- orthorhombic Ba6Ir2In (Immm, orthorhombic): r²SCAN Ba 5d projected DOS at the Fermi level (states/eV per Ba atom) 0.36, Ir 5d projected DOS at the Fermi level (states/eV per Ir atom) 0.38, In 5s projected DOS at the Fermi level (states/eV per In atom) 0.013, In 5p projected DOS at the Fermi level (states/eV per In atom) 0.91
- WFePd4 (P4/mmm): r²SCAN W 5d projected DOS at the Fermi level (states/eV per W atom) 0.86, Fe 3d projected DOS at the Fermi level (states/eV per Fe atom) 0.86, Pd 4d projected DOS at the Fermi level (states/eV per Pd atom) 0.31
- tetragonal IrCuSn4 (I41/amd, tetragonal): r²SCAN Ir 5d projected DOS at the Fermi level (states/eV per Ir atom) 0.34, Cu 3d projected DOS at the Fermi level (states/eV per Cu atom) 0.092, Sn 5s projected DOS at the Fermi level (states/eV per Sn atom) 0.080, Sn 5p projected DOS at the Fermi level (states/eV per Sn atom) 0.21
- Heusler Co2FeSi: r²SCAN Co 3d projected DOS at the Fermi level (states/eV per Co atom) 0.099, Fe 3d projected DOS at the Fermi level (states/eV per Fe atom) 0.14, Si 3p projected DOS at the Fermi level (states/eV per Si atom) 0.19
- cubic ScHfNi2 (Fm-3m, cubic): r²SCAN Sc 3d projected DOS at the Fermi level (states/eV per Sc atom) 0.53, Hf 5d projected DOS at the Fermi level (states/eV per Hf atom) 0.81, Ni 3d projected DOS at the Fermi level (states/eV per Ni atom) 0.53
- monoclinic Mg8RhZn2 (C2/m, monoclinic): r²SCAN Rh 4d projected DOS at the Fermi level (states/eV per Rh atom) 0.39, Zn 3d projected DOS at the Fermi level (states/eV per Zn atom) 0.004
- rhombohedral FePt2Au (R-3m, rhombohedral): r²SCAN Fe 3d projected DOS at the Fermi level (states/eV per Fe atom) 0.82, Pt 5d projected DOS at the Fermi level (states/eV per Pt atom) 0.46, Au 5d projected DOS at the Fermi level (states/eV per Au atom) 0.088
- orthorhombic DyNiIn2 (Cmcm, orthorhombic): r²SCAN Dy 5d projected DOS at the Fermi level (states/eV per Dy atom) 0.67, Ni 3d projected DOS at the Fermi level (states/eV per Ni atom) 0.31, In 5s projected DOS at the Fermi level (states/eV per In atom) 0.025, In 5p projected DOS at the Fermi level (states/eV per In atom) 0.26
- orthorhombic ZrWCr (Imma, orthorhombic): r²SCAN Zr 4d projected DOS at the Fermi level (states/eV per Zr atom) 0.41, W 5d projected DOS at the Fermi level (states/eV per W atom) 0.36, Cr 3d projected DOS at the Fermi level (states/eV per Cr atom) 0.58
- monoclinic Li3PaTi2Te6 (C2/m, monoclinic): r2SCAN+rVV10 Pa 6d projected DOS at the Fermi level (states/eV per Pa atom) 0.016, Pa 5f projected DOS at the Fermi level (states/eV per Pa atom) 0.24, Ti 3d projected DOS at the Fermi level (states/eV per Ti atom) 0.22, Te 5s projected DOS at the Fermi level (states/eV per Te atom) 0.00, Te 5p projected DOS at the Fermi level (states/eV per Te atom) 0.009
- Sm3Mn4Sn4 (Immm): r²SCAN Sm 5d projected DOS at the Fermi level (states/eV per Sm atom) 0.80, Mn 3d projected DOS at the Fermi level (states/eV per Mn atom) 0.54, Sn 5s projected DOS at the Fermi level (states/eV per Sn atom) 0.012, Sn 5p projected DOS at the Fermi level (states/eV per Sn atom) 0.14
- tetragonal Y4CBi2 (I4/mmm, tetragonal): r2SCAN+rVV10 Y 4d projected DOS at the Fermi level (states/eV per Y atom) 1.16, C 2p projected DOS at the Fermi level (states/eV per C atom) 0.12, Bi 6s projected DOS at the Fermi level (states/eV per Bi atom) 0.013, Bi 6p projected DOS at the Fermi level (states/eV per Bi atom) 0.090
- hexagonal La2NiAs2 (P63/mmc, hexagonal): r²SCAN La 5d projected DOS at the Fermi level (states/eV per La atom) 0.24, La 4f projected DOS at the Fermi level (states/eV per La atom) 0.022, Ni 3d projected DOS at the Fermi level (states/eV per Ni atom) 0.22, As 4s projected DOS at the Fermi level (states/eV per As atom) 0.001, As 4p projected DOS at the Fermi level (states/eV per As atom) 0.071
- monoclinic SrAg2Sn2 (C2/m, monoclinic): r²SCAN Sr 4d projected DOS at the Fermi level (states/eV per Sr atom) 0.29, Ag 4d projected DOS at the Fermi level (states/eV per Ag atom) 0.066, Sn 5s projected DOS at the Fermi level (states/eV per Sn atom) 0.043, Sn 5p projected DOS at the Fermi level (states/eV per Sn atom) 0.47
- tetragonal HfNb2Pd5Pt4 (I4/mmm, tetragonal): r²SCAN Hf 5d projected DOS at the Fermi level (states/eV per Hf atom) 0.53, Nb 4d projected DOS at the Fermi level (states/eV per Nb atom) 0.73, Pd 4d projected DOS at the Fermi level (states/eV per Pd atom) 0.17, Pt 5d projected DOS at the Fermi level (states/eV per Pt atom) 0.23
- monoclinic Ta3VW6 (P21/m, monoclinic): r²SCAN Ta 5d projected DOS at the Fermi level (states/eV per Ta atom) 0.33, V 3d projected DOS at the Fermi level (states/eV per V atom) 0.54, W 5d projected DOS at the Fermi level (states/eV per W atom) 0.41
- rhombohedral V3Fe4Zn (R-3m, rhombohedral): r²SCAN V 3d projected DOS at the Fermi level (states/eV per V atom) 0.56, Fe 3d projected DOS at the Fermi level (states/eV per Fe atom) 0.95, Zn 3d projected DOS at the Fermi level (states/eV per Zn atom) 0.022
- cubic ScCu4Al (F-43m, cubic): r²SCAN Sc 3d projected DOS at the Fermi level (states/eV per Sc atom) 0.22, Cu 3d projected DOS at the Fermi level (states/eV per Cu atom) 0.033, Al 3p projected DOS at the Fermi level (states/eV per Al atom) 0.22
- tetragonal LaNi2Si2 (P4/nmm, tetragonal): r²SCAN La 5d projected DOS at the Fermi level (states/eV per La atom) 0.77, La 4f projected DOS at the Fermi level (states/eV per La atom) 0.082, Ni 3d projected DOS at the Fermi level (states/eV per Ni atom) 0.61, Si 3p projected DOS at the Fermi level (states/eV per Si atom) 0.43
- rhombohedral Sr2Pt6SiP (R-3m, rhombohedral): r²SCAN Sr 4d projected DOS at the Fermi level (states/eV per Sr atom) 0.23, Pt 5d projected DOS at the Fermi level (states/eV per Pt atom) 0.25, Si 3p projected DOS at the Fermi level (states/eV per Si atom) 0.36, P 3p projected DOS at the Fermi level (states/eV per P atom) 0.14
- Y8PTe3Se3 (R-3m): r2SCAN+rVV10 Y 4d projected DOS at the Fermi level (states/eV per Y atom) 0.55, P 3p projected DOS at the Fermi level (states/eV per P atom) 0.025, Te 5s projected DOS at the Fermi level (states/eV per Te atom) 0.003, Te 5p projected DOS at the Fermi level (states/eV per Te atom) 0.063, Se 4p projected DOS at the Fermi level (states/eV per Se atom) 0.045
- rocksalt MnN: r²SCAN Mn 3d projected DOS at the Fermi level (states/eV per Mn atom) 0.37, N 2p projected DOS at the Fermi level (states/eV per N atom) 0.19
- CuAl2Se4 (P-42m): r²SCAN Cu 3d projected DOS at the Fermi level (states/eV per Cu atom) 1.00, Al 3p projected DOS at the Fermi level (states/eV per Al atom) 0.044, Se 4p projected DOS at the Fermi level (states/eV per Se atom) 0.75
- monoclinic La4Sb2AsS (P2/m, monoclinic): r2SCAN+rVV10 La 5d projected DOS at the Fermi level (states/eV per La atom) 0.42, La 4f projected DOS at the Fermi level (states/eV per La atom) 0.065, Sb 5s projected DOS at the Fermi level (states/eV per Sb atom) 0.001, Sb 5p projected DOS at the Fermi level (states/eV per Sb atom) 0.084, As 4s projected DOS at the Fermi level (states/eV per As atom) 0.002, As 4p projected DOS at the Fermi level (states/eV per As atom) 0.067
- hexagonal Ac2Rh2I (P-6m2, hexagonal): r2SCAN+rVV10 Ac 6d projected DOS at the Fermi level (states/eV per Ac atom) 0.98, Ac 5f projected DOS at the Fermi level (states/eV per Ac atom) 0.056, Rh 4d projected DOS at the Fermi level (states/eV per Rh atom) 0.24, I 5p projected DOS at the Fermi level (states/eV per I atom) 0.030
- hexagonal Zr3Fe4Ge2 (P-62m, hexagonal): r²SCAN Zr 4d projected DOS at the Fermi level (states/eV per Zr atom) 0.71, Fe 3d projected DOS at the Fermi level (states/eV per Fe atom) 0.84, Ge 4s projected DOS at the Fermi level (states/eV per Ge atom) 0.010, Ge 4p projected DOS at the Fermi level (states/eV per Ge atom) 0.14
- tetragonal Mg2Rh4AlGe (P4/mmm, tetragonal): r²SCAN Rh 4d projected DOS at the Fermi level (states/eV per Rh atom) 0.25, Al 3p projected DOS at the Fermi level (states/eV per Al atom) 0.11, Ge 4s projected DOS at the Fermi level (states/eV per Ge atom) 0.021, Ge 4p projected DOS at the Fermi level (states/eV per Ge atom) 0.13
- cubic CaY6Se8 (Fm-3m, cubic): r2SCAN+rVV10 Ca 3d projected DOS at the Fermi level (states/eV per Ca atom) 0.094, Y 4d projected DOS at the Fermi level (states/eV per Y atom) 0.49, Se 4p projected DOS at the Fermi level (states/eV per Se atom) 0.051
- monoclinic Y4Co4In (C2/m, monoclinic): r²SCAN Y 4d projected DOS at the Fermi level (states/eV per Y atom) 0.47, Co 3d projected DOS at the Fermi level (states/eV per Co atom) 0.50, In 5s projected DOS at the Fermi level (states/eV per In atom) 0.018, In 5p projected DOS at the Fermi level (states/eV per In atom) 0.48
- Fe3Pt2 (P4/mmm): r²SCAN Fe 3d projected DOS at the Fermi level (states/eV per Fe atom) 0.74, Pt 5d projected DOS at the Fermi level (states/eV per Pt atom) 0.22
- tetragonal Zr2NiAl8 (P4/mmm, tetragonal): r²SCAN Zr 4d projected DOS at the Fermi level (states/eV per Zr atom) 0.74, Ni 3d projected DOS at the Fermi level (states/eV per Ni atom) 0.30, Al 3p projected DOS at the Fermi level (states/eV per Al atom) 0.21
- orthorhombic Y4Co3Ge8 (Pmm2, orthorhombic): r²SCAN Y 4d projected DOS at the Fermi level (states/eV per Y atom) 0.48, Co 3d projected DOS at the Fermi level (states/eV per Co atom) 0.88, Ge 4s projected DOS at the Fermi level (states/eV per Ge atom) 0.038, Ge 4p projected DOS at the Fermi level (states/eV per Ge atom) 0.25